DFT results

## La2CoNiO6 [R-3]
PBE+U results
formation energy: -2.59 eV atom⁻¹